Calculated properties

a-InGaZnO$_4$ (cooling rate 3 K/ps), O atom (neighbours Zn at 2.04 Å (which has 4 O), In at 2.15 Å (5 O), In at 2.18 Å (5 O), In at 2.18 Å (3 O); 2.98 Å from the defect) at an O vacancy with one H 2.5 Å away (charge 0; as H on metal; the missing O was bonded to 3 In; the metals nearest to the vacant site are In at 2.1 Å, In at 2.1 Å, In at 2.2 Å, Zn at 2.9 Å and Ga at 3.5 Å) by LAK on r2SCAN geometries (remark: not checked against measurements; a learned potential made the glass; it may ionize in a larger cell; this form is never the stable one in HSE06) => ¹⁷O a$_{iso}$ -73.4 MHz, smallest-magnitude ¹⁷O A-tensor principal component -65.5 MHz, intermediate-magnitude ¹⁷O A-tensor principal component -65.8 MHz, principal ¹⁷O HFCC (largest in magnitude) -88.9 MHz
unpassivated clean GaAs(110) surface, reaction AsH3(g) → AsH2* + H* (dissociative adsorption; AsH2 goes to the Ga atom and H to the N atom) at two bonded surface atoms (bare Ga and bare N), surface cell area 1.35 nm² by rev-vdW-DF2//r2SCAN+rVV10 (remark: r2SCAN+rVV10 missed its lab check on barriers) => activation barrier relative to the adsorbed state 0.80 eV, saddle-point energy relative to the separated reactants 0.27 eV, reverse activation energy 1.91 eV
amorphous mixed oxide of indium, gallium and zinc in the atomic proportions 5:1:3, O atom (neighbours Zn at 1.99 Å (which has 3 O), In at 2.13 Å (5 O), In at 2.25 Å (6 O), In at 2.41 Å (5 O); 2.51 Å from the defect) at an O vacancy (charge 0; the missing O was bonded to 2 In and 2 Zn; nearest metals Zn at 1.6 Å, Zn at 1.7 Å, In at 2.0 Å, In at 2.3 Å and Ga at 3.3 Å) by LAK with a full core hole on r2SCAN geometries (remark: such values missed their lab check; a learned potential made the glass; the structure isn't a minimum in HSE06) => change in oxygen K-edge X-ray absorption onset energy from that of the same atom without the defect -0.61 eV, change in oxygen K-edge X-ray absorption centroid energy from that of the same atom without the defect -0.18 eV
amorphous SiO$_2$ with a surface fluorine density of 4.1 nm⁻², N atom (bonded to 2 C, and to Si of the surface) of intact adsorbed 1,2,4-triazole, surface concentration Γ = 0.69 nm⁻² by HSE06 ΔSCF on r2SCAN+rVV10 geometries (remark: its lab check passed, but had no case like this; one small patch, and a learned potential made the glass; the surface is metastable, as it has a lower form) => N 1s BE (vs. E$_{vac}$ of the adsorbate-free surface, one-point calibration to experiment) 406.53 eV
amorphous mixed oxide of indium, gallium and zinc in the atomic proportions 1:3:6, O atom (bonded to 1 In, 2 Ga and 1 Zn; 4.00 Å from the defect) at an O vacancy holding two H (charge +2; as one H on metal and a hydroxyl; the missing O was bonded to 3 In and 1 Zn; nearest metals In at 2.2 Å, In at 2.4 Å, Zn at 2.5 Å, In at 3.1 Å and In at 3.2 Å) by LAK on r2SCAN geometries (remark: such values missed their lab check; a learned potential made the glass) => ¹⁷O quadrupolar coupling constant C_Q -1.22 MHz
amorphous In-Ga-Zn oxide (In:Ga:Zn = 1:3:2), O atom (bonded to 1 In, 1 Ga and 1 Zn; 2.78 Å from the defect) at an O vacancy (charge 0; the missing O was bonded to 2 Ga and 1 Zn; nearest metals Ga at 1.7 Å, Ga at 1.7 Å, Zn at 2.8 Å, Ga at 3.2 Å and Ga at 3.3 Å) by HSE06 on r2SCAN geometries (remark: such values missed their lab check; a learned potential made the glass) => ¹⁷O quadrupolar coupling constant C_Q 5.47 MHz
MoP (P-6m2), Ag migration by the vacancy mechanism, on P's site, paired with a vacancy of P by RPBE on r2SCAN geometries (remark: not checked against measurements; activation energies built on it missed their lab check) => migration energy in the (001) plane 1.68 eV, E$_m$ (3D), upper bound 3.96 eV, highest transition-state energy among the impurity hops, referenced to the ground-state impurity–vacancy complex 1.44 eV
gaseous Cu(nacnac)(OH2)⁺, cation of: aqua(N,N'-dimethyl-2,4-pentanediiminato)copper by ωB97M-V//ωB97X-D3(BJ) (remark: a structure keeps a stray imaginary mode) => spin multiplicity of the ground state 2
gaseous AuBr3, name: gold tribromide by G0W0@ωB97X-D3(BJ)//ωB97X-D3(BJ) (remark: not checked against measurements) => E$_B$ of occupied level 1 (numbered from the HOMO, degenerate levels grouped) 10.2 eV, E$_B$ of occupied level 2 (numbered from the HOMO, degenerate levels grouped) 10.2 eV, E$_B$ of occupied level 3 (numbered from the HOMO, degenerate levels grouped) 10.8 eV, E$_B$ of occupied level 4 (numbered from the HOMO, degenerate levels grouped) 10.8 eV, E$_B$ of occupied level 5 (numbered from the HOMO, degenerate levels grouped) 11.2 eV, E$_B$ of occupied level 6 (numbered from the HOMO, degenerate levels grouped) 11.5 eV
amorphous ternary oxide containing indium and zinc in a mole ratio of 5 to 1, Zn atom (neighbours O at 1.96, 1.96, 1.96 and 2.03 Å; nearest metal In at 3.07 Å; 2.4 Å from the defect) at interstitial H (charge +1; as a hydroxyl; nearest metals Zn at 2.4 Å, In at 2.6 Å, In at 2.7 Å, In at 2.8 Å and Zn at 2.8 Å) by HSE06 on r2SCAN geometries (remark: such values missed their lab check; a learned potential made the glass) => ⁶⁷Zn quadrupole coupling C_Q (eQV_zz/h) 17.5 MHz, electric field gradient asymmetry parameter 0.22
Hf monomer at a close-packed step on Ta(110) by transition-state theory on PBEsol (remark: the same calculation in r2SCAN+rVV10 missed its lab check on barriers; the prefactor is assumed, and may be tenfold off) => Γ$_{ex}$ per path for step descent at 25 °C 390 s⁻¹, Γ$_{ex}$ per path for step descent at 100 °C 33000 s⁻¹, Γ$_{ex}$ per path for step descent at 250 °C 5e+06 s⁻¹, Γ$_{ex}$ per path for step descent at 400 °C 8.1e+07 s⁻¹
alpha-Al$_2$O$_3$ (#167), substitutional Os impurity at the Al site (OsAl), charge +3, spin 1, about C1 symmetry, nucleus: O with 1 Os at 1.90 Å and 3 Al at 1.91 to 2.10 Å, 1.9 Å from the atom with the most spin by PBEsol on HSE06 geometries => isotropic hyperfine interaction with the oxygen-17 nucleus -2.62 MHz, ¹⁷O anisotropic HFCC A$_{aniso}$ (A∥ = A$_{iso}$ + 2A_aniso) 7.54 MHz, ¹⁷O quadrupole coupling constant -3.19 MHz, spin density integrated over the atom's Voronoi cell 0.191 electrons
a single Fe adatom at a close-packed step of W(110) by transition-state theory on r2SCAN+rVV10 (remark: this method missed its lab check on barriers; the slab's magnetism may be an artefact; the prefactor is assumed, and may be tenfold off) => Γ$_{ex}$ per path for step descent at 25 °C 4.5e-16 s⁻¹, Γ$_{ex}$ per path for step descent at 100 °C 1.5e-10 s⁻¹, Γ$_{ex}$ per path for step descent at 250 °C 0.00031 s⁻¹, Γ$_{ex}$ per path for step descent at 400 °C 0.97 s⁻¹
monoclinic ZrO$_2$, substitutional N impurity at the O site paired with a substitutional Sc impurity at the Zr site (NO–ScZr), charge +1, spin 1/2, on the O site with 3 Zr at a mean 2.09 Å, about C1 symmetry, nucleus: O with 3 Zr at 2.06 to 2.13 Å, 2.75 Å from the atom with the most spin by PBEsol on HSE06 geometries => isotropic hyperfine interaction with the oxygen-17 nucleus -7.50 MHz, ¹⁷O anisotropic HFCC A$_{aniso}$ (A∥ = A$_{iso}$ + 2A_aniso) -5.46 MHz, ¹⁷O quadrupole coupling constant -0.72 MHz, spin density integrated over the atom's Voronoi cell 0.034 electrons
reaction Ir(MeCp)(cod)* → Ir(cyclo[C(CH2)CHCHCHCH])(cod)* + H* on Ir(111) precovered with 5.6 CO per nm², 1.61 nm² cell, cod: 1,5-cyclooctadiene by RPBE//rev-vdW-DF2 => coverage-induced shift of the transition-state energy from its clean-surface value, both relative to the gas phase 0.87 eV
atomic boron adsorbed on the silicon-terminated (111) surface of NiSi$_2$, B areal density 2.0 nm⁻², minimum-energy site by rev-vdW-DF2 => height of B relative to the top atomic plane of the clean surface 0.90 Å, shortest B–Ni distance 2.06 Å, shortest B–Si distance 2.09 Å, net Bader charge of B -0.84 e
P42/nmc-phase Hf$_{0.5}$Zr$_{0.5}$O$_2$ whose cation sites are 3.12% Be and whose O sites are 1.56% vacant, the vacancies compensating the dopant, in-plane cell vectors of the polar phase's (001) plane scaled by 0% biaxial strain, own orientation of lowest energy, one special quasi-random Zr$_{16}$Hf$_{15}$BeO$_{63}$ cell by r2SCAN+rVV10 (remark: the tetragonal cell is distorted, and is tetragonal only on average) => average Bader charge per Be atom 1.76 e
reaction TaCp2* → Ta(cyclo[CCHCHCHCH])(Cp)* + H* on N-terminated ε-TaN(10-11) by harmonic transition-state theory on r2SCAN+rVV10//rev-vdW-DF2 (remark: the same calculation in rev-vdW-DF2 missed its lab check on barriers; an adsorbate's ring lies on the surface, and has nearly left its metal; the barrier may be too low, as DFT didn't follow the whole path; the barrier may be far too high, as the path may not begin at the reactant's lowest pose) => base-10 logarithm of the per-site reverse rate constant in s⁻¹ at 300 °C and unit coverages -2.5
4H-SiC, substitutional Ga impurity at the Si site paired with a substitutional O impurity at the C site (GaSi–OC), 4H polytype, charge 0, spin 1/2, on the hexagonal site of Si and the quasi-cubic site of C, about C1 symmetry, nucleus: Si with 4 C at 1.88 to 1.90 Å, 2.88 Å from the atom with the most spin by HSE06 (remark: the isotropic part lacks core polarization) => ²⁹Si HFC A$_{xx}$ (principal value of smallest magnitude) -49.1 MHz, middle principal silicon-29 HFC value by magnitude -50.7 MHz, largest-magnitude principal value of the ²⁹Si hyperfine tensor -56.0 MHz
(La, H)-codoped Pbcn HfO$_2$ with 3.12% of the cations replaced by La and 1.56% of the anions by H, fully relaxed, single Hf$_{31}$LaO$_{63}$H SQS by r2SCAN+rVV10 (remark: not checked against measurements) => ΔE relative to the polar Pca2_1 phase 67.1 meV per formula unit
N absorbed interstitially below the ferromagnetic Ni(111) surface, N areal density 2.1 nm⁻², energetically preferred site in the top 2.15 Å of the solid by rev-vdW-DF2 (remark: this method missed its lab check on pure metals) => ΔE$_{abs}$ for NH$_3$(g) → N(abs) + 3/2 H$_2$(g) (negative if exothermic) 1.12 eV, energy relative to adsorbed N 0.55 eV
bixbyite In$_2$O$_3$ (#206), substitutional Hg impurity at the In site (HgIn), at the In site with 6 O neighbors (average distance 2.19 Å), spin moment 0 μB in the +1 charge state and 1 μB in the 0 charge state by HISS => ΔQ (+1/0) 2.19 amu^½ Å, maximum displacement of any atom between the q = +1 and q = 0 geometries 0.19 Å
wurtzite GaN (P63mc), Ru on Ga's site, charge -1, spin 2, about Cs symmetry, nucleus: Ga with 4 N at 1.95 Å, 5.22 Å from the atom with the most spin by HSE06 (remark: the ground state is unsure) => ⁶⁹Ga quadrupole coupling constant -0.61 MHz, spin density integrated over the atom's Voronoi cell 0.003 electrons, l = 0 projected spin population in the atom's PAW sphere 0.001 electrons, spin-up minus spin-down p occupation in the atom's PAW sphere 0.002 electrons
amorphous mixed oxide of indium, gallium and zinc in the atomic proportions 5:1:6, Zn atom (bonded to 4 O at 1.96 to 2.00 Å), defect-free, melt-quenched sample 6 by r2SCAN (remark: such values missed their lab check; a learned potential made the glass) => ⁶⁷Zn quadrupole coupling C_Q (eQV_zz/h) 15.9 MHz, electric field gradient asymmetry parameter 0.36
thermal ALD of MoSi$_2$ on Mo/Si-terminated tetragonal MoSi$_2$(110) from Mo(C$_6$H$_6$)$_2$, then Si$_2$Cl$_6$, then H$_2$, doses: 10 Pa for 2 s then 100 Pa for 10 s then 100 Pa for 10 s, with 5 s purges by a mean-field microkinetic model on r2SCAN+rVV10//rev-vdW-DF2 (worse than guessing on published processes) (remark: this model missed its lab check; the model has no sink for the precursor's carbon, so any that stays limits growth; some by-products' volatility is assumed; self-limited growth) => net GPC (Mo, 300 °C) 1.4 atoms/nm², net GPC (Si, 300 °C) 2.7 atoms/nm²
TS1 structure for attack of HF on Ga(OH)F(H$_2$O)-NHGa(OH)$_2$(H$_2$O) (a molecular model of GaN) leading to Ga–N cleavage in water, 3 further explicit waters, etchant at 1 mol/L, a path on which the metal first binds the new group; at this point: Ga-F forms by B3LYP-D4/C-PCM => interatomic distance r(Ga-N) for the bond to the departing group 1.950 Å, modulus of the imaginary frequency ω$_i$ 60 cm^-1, Ga-F distance (forming bond) 2.812 Å, angle between the incoming and leaving groups at the reaction center 79 degrees
ScAl$_7$N$_8$ (#8), substitutional Sr impurity at the Sc site (SrSc), chemically ordered alloy by r2SCAN with HSE06 band edges + a polaron self-interaction correction (remark: this method missed its lab check on levels) => ZPL energy for electron capture by the 0 charge state 3.37 eV, structural relaxation energy after a defect of charge 0 captures an electron 0.74 eV, mean energy of the phonons coupled to electron capture by a center of charge 0 70 meV, lower-bound Huang-Rhys factor for capture of an electron by the defect with charge 0 10.5, classical barrier height E$_b$ for radiationless electron capture at defect charge 0 2.35 eV, spectral width of the emission at T = 300 K (e⁻ capture, initial q = 0) 0.57 eV
amorphous In-Zn oxide (In:Zn = 1:3), Zn atom (bonded to 4 O; 2.49 Å from the defect) at interstitial H (charge -1; as a hydroxyl; nearest metals In at 2.5 Å, Zn at 2.5 Å, Zn at 2.6 Å, Zn at 2.6 Å and Zn at 2.7 Å) by r2SCAN (remark: not checked against measurements; a learned potential made the glass; it may ionize in a larger cell; metals trap two of the electrons, and in HSE06 such forms are almost never as stable as charge +1; includes a lasting rearrangement of the glass; without the cell's charged background, about 0.2 eV higher per unit of positive charge; with the core hole its sign may differ) => initial-state Zn 1s core-level binding energy shift relative to the Zn average in the defect-free film -0.19 eV, initial-state contribution to the Zn 1s binding energy shift, referenced to the same atom with no defect present 0.12 eV
gaseous Sn(OH)4, name: tetrahydroxotin by binary-encounter-Bethe (BEB) theory on G0W0 levels//ωB97X-D3(BJ) (remark: not checked against measurements) => total electron impact ionisation cross-section at 200 eV 9.45 Å², total electron impact ionisation cross-section at 500 eV 5.82 Å², total electron impact ionisation cross-section at 1000 eV 3.60 Å²
HCOOH* → HCOO* + H* on Ru(10-15) with 1.2 2,3-dimethylbutadiene molecules per nm² preadsorbed, 1.69 nm² cell, dmbd: 2,3-dimethylbutadiene by harmonic transition-state theory on r2SCAN+rVV10//rev-vdW-DF2 (remark: the same calculation in rev-vdW-DF2 missed its lab check on clean surfaces' barriers; any barrier to entering the layer is left out) => log10(s$_r$) at 300 °C, with s$_r$ the reactive sticking coefficient without blocking by the layer 0.0
homogeneous gas-phase protolytic reaction between HfF$_4$ and CH$_3$SH producing Hf(CH$_3$S)F$_3$ and HF by collision-limit rate theory on ωB97M-V//ωB97X-D3(BJ) (remark: this method missed its lab check on rates; no saddle was found, and the real rate may be far lower) => common logarithm of an upper bound on the second-order rate coefficient in cm³ molecule⁻¹ s⁻¹ at 100 °C in the infinite-pressure limit -23.1, common logarithm of an upper bound on the second-order rate coefficient in cm³ molecule⁻¹ s⁻¹ at 200 °C in the infinite-pressure limit -20.2, common logarithm of an upper bound on the second-order rate coefficient in cm³ molecule⁻¹ s⁻¹ at 300 °C in the infinite-pressure limit -18.3, common logarithm of an upper bound on the second-order rate coefficient in cm³ molecule⁻¹ s⁻¹ at 400 °C in the infinite-pressure limit -17.0
reaction NiCp2* → Ni(cyclo[CCHCHCHCH])(Cp)* + H* on Ni/Si-terminated NiSi(111) precovered with 2.6 N(CH3)2 per nm², 1.54 nm² surface supercell by r2SCAN+rVV10//rev-vdW-DF2 (remark: the same calculation in rev-vdW-DF2 missed its lab check on clean surfaces' barriers) => energy barrier for the surface reaction from the adsorbed initial state 0.58 eV, coverage-induced shift of the transition-state energy from its clean-surface value, both relative to the gas phase 0.48 eV